Simulation summary

YTaO4 (space group Pnc2), on the lattice of ScTaO4
functional: HISS
calculated band gap: 6.02 eV
measured: unstrained YTaO4 (phase not stated): optical gap 5.0 eV (luminescence excitation spectrum)

hexagonal Cu1 Zn3 (space group P63/mmc)
functional: r²SCAN+rVV10
density of states within about 0.2 eV of the Fermi level: 0.238 states/eV per atom

cubic Au1 Hf1 Ni4 (space group F-43m)
functional: BLYP
density of states within about 0.2 eV of the Fermi level: 0.690 states/eV per atom

cubic Mg2 Ni1 Pd1 (space group Fm-3m), on the lattice of Mg2NiCu
functional: hybrid DFT (HSE06)
spin polarisation near the Fermi level: 37.80 %
largest spin moment on one atom: 0.499 μB

NiMoO3 (space group R-3), +2% biaxial strain in the (0001) plane
functional: rVV10
calculated band gap: 0.00 eV

cubic N1 Nd3 Sn1 (space group Pm-3m)
functional: DFT (r2SCAN)
magnetic moment: 2.15 μB per atom

trigonal P2 Pd2 Zr1 (space group P-3m1)
functional: SevenNet-0 (machine-learned potential)
shear modulus (Hill average): 28.54 GPa
Young's modulus (Hill average): 80.50 GPa
elastic constant C11: 190.5 GPa
elastic constant C12: 137.1 GPa
elastic constant C13: 131.6 GPa
elastic constant C33: 169.6 GPa

Zr6C2B (space group P-31m), on the lattice of Zr6C2N
functional: DFT (PBEsol)
phonon-limited resistivity at 300 K: 42.0 μΩ cm

tetragonal Ag1 Ge2 Pd1 Y1 (space group I-4m2)
functional: MACE-MPA-0 (machine-learned potential)
shear modulus (Hill average): 31.81 GPa
Young's modulus (Hill average): 85.71 GPa
elastic constant C11: 126.2 GPa
elastic constant C12: 66.36 GPa
elastic constant C13: 78.61 GPa
elastic constant C33: 148.2 GPa

Ba2Mg3Ga (space group R-3m)
functional: DFT (r2SCAN)
formation energy: -0.17 eV per atom

Sc2InC (space group R3m)
functional: r²SCAN+rVV10
volume: 18.3 Å³ per atom

tetragonal Cr1 Pd4 (space group I4/m)
functional: PBEsol+DMFT
remark: not the ground state
largest lasting moment of a d shell in the paramagnet: 4.194 μB
largest instantaneous moment of a d shell: 4.307 μB

monoclinic Cu1 Mo1 Nb1 Ru1 (space group P2/m)
functional: MACE-MPA-0 (machine-learned potential)
formation energy: 0.05 eV per atom

hexagonal Ga1 Pt2 Ti1 (space group P63/mmc)
functional: optB88-vdW
formation energy: -0.80 eV per atom

Mg2ScCu3 (space group P4/mmm)
functional: DFT-LDA
density of states within about 0.2 eV of the Fermi level: 0.471 states/eV per atom

Cd2Mg3ZnS2Se4 (space group P1)
functional: DFT (PBEsol)
electron effective mass: 0.16 electron masses

orthorhombic Ge2 Hf1 O8 Si1 (space group Cmm2)
functional: DFT (PBEsol)
remark: without LO-TO splitting
highest zone-center phonon: 855 cm⁻¹

tetragonal C2 Si1 Ti1 (space group P-4m2)
functional: hybrid DFT (HSE06)
calculated band gap: 1.64 eV

rhombohedral B3 Mo1 (space group R-3m), +0.8% biaxial strain in the (0001) plane
functional: DFT (r2SCAN)
remark: without LO-TO splitting
highest zone-center phonon: 930 cm⁻¹

trigonal ordered Mg0.75Hg0.25Se0.5Te0.5 (space group P3m1)
functional: DFT (r2SCAN)
density: 4.682 g/cm³
mean distance to the nearest neighbour: 2.662 Å
lattice constant a: 4.423 Å
lattice constant c: 14.38 Å
mean distance from the Mg site to its 4 nearest neighbours: 2.692 Å

tetragonal Sn1 V2 (space group I4/mmm), +2% biaxial strain in the (100) plane
functional: GAM
volume: 16.2 Å³ per atom

tetragonal B1 Ga3 P4 (space group P-4m2)
functional: MS0
volume: 17.9 Å³ per atom

tetragonal ordered Rb0.5Li0.5GaS2 (space group I-4), +1% biaxial strain in the (100) plane
functional: DFT (r2SCAN)
calculated band gap: 2.90 eV

monoclinic Ca2 O5 Sc2 (space group C2/m)
functional: DFT (PBEsol)
remark: without LO-TO splitting
highest zone-center phonon: 579 cm⁻¹

monoclinic Fe5 Ga1 (space group C2/m), +2.4% uniaxial strain along [010], other dimensions held
functional: DFT (r2SCAN)
density of states within about 0.2 eV of the Fermi level: 0.508 states/eV per atom
spin polarisation near the Fermi level: -26.15 %
largest spin moment on one atom: 2.767 μB
energy relative to the unstrained cell: 6.464 meV/atom
uniaxial stress, positive in tension: 6.873 GPa

Y2C electride (space group R-3m), +4.5% shear strain between [11-20] and [1-100]
functional: hybrid DFT (HSE06)
remark: without LO-TO splitting
highest zone-center phonon: 409 cm⁻¹

Pt9Al2In (space group P-3m1)
functional: DFT (PBEsol)
volume: 15.0 Å³ per atom

RuAsO4 (space group I41md)
functional: PET-OMat-S (machine-learned potential)
shear modulus (Hill average): 102.2 GPa
Young's modulus (Hill average): 250.4 GPa
elastic constant C11: 353.9 GPa
elastic constant C12: -0.15 GPa
elastic constant C13: 68.10 GPa
elastic constant C33: 398.4 GPa

cubic Al1 O6 Pb2 Ta1 (space group Fm-3m)
functional: MS2
calculated band gap: 2.69 eV

15R-SiC (space group R3m), -0.8% biaxial strain in the (11-20) plane
functional: DD-PBE0
calculated smallest direct gap: 4.300 eV
measured: unstrained SiC (3C, F-43m): smallest direct gap 6.0 eV (298 K)

SrCaAg2P2 (space group P-3m1)
functional: DFT (PBEsol)
shear modulus (Hill average): 40.11 GPa
Young's modulus (Hill average): 100.3 GPa
elastic constant C11: 158.1 GPa
elastic constant C12: 62.00 GPa
elastic constant C13: 32.57 GPa

HfNi2B2 (space group I4/mmm)
functional: DFT (r2SCAN)
formation energy: -0.68 eV per atom